DFT results

[r2SCAN] Lu5Pd2Bi (space group I4/mcm, #140): bulk modulus = 73 GPa